Crystal, Space group, Case, measured, Functional, Remark, Result
VSi2, Fddd, -, VSi2 (P6222): plasma energy = 2.75 eV (optical), r²SCAN, -, "density of states within about 0.2 eV of the Fermi level 0.423 states/eV per atom; Drude plasma energy (mean over directions) 3.162 eV; resistivity times mean free path, ρλ (mean over directions) 17.52 10⁻¹⁶ Ω m²; energy relative to the P6422 structure 25.80 meV/atom"
NiCo5, P4/mmm, -, -, r2SCAN+SOC, -, magnetic moment 1.66 μB/atom
Mg2SeTe, I-42d, at 1.5 GPa, -, vdW-DF, -, volume 30.7 Å³/atom
SiRu2O6, P-31m, -, -, r²SCAN, -, formation energy -1.59 eV/atom
La2MgCa, Fm-3m, -, -, r²SCAN, -, electron-phonon coupling constant λ 0.494; electrons' mean free path at 300 K 3.296 nm
Ge5C, P-3m1, -, -, PBEsol, -, lowest optical phonon at the zone centre (negative if imaginary) 40.92 cm⁻¹
PdBaTe, F-43m, -, -, GW (G0W0@r2SCAN), -, calculated smallest direct gap 1.131 eV
Y2SSe2, R-3m, -, -, HSE06+D3, -, calculated band gap 2.53 eV
SnAlMg6, Amm2, -, -, r²SCAN, "doubtful: the k-mesh, or the interpolation on it, may be too coarse", lattice constant a 5.080 Å; lattice constant b 6.393 Å; lattice constant c 10.68 Å
pyrite-type lead dioxide, -, -, -, r²SCAN, -, lowest optical phonon at the zone centre (negative if imaginary) 28.39 cm⁻¹
ordered W0.5Mo0.5Ru2Ir, Amm2, -, -, LAK, -, density of states within about 0.2 eV of the Fermi level 0.564 states/eV per atom
yttrium orthovanadate, P4/nbm, -, -, WC, doubtful: it includes the strain energy of another functional's geometry, energy relative to the I41/amd structure 71.66 meV/atom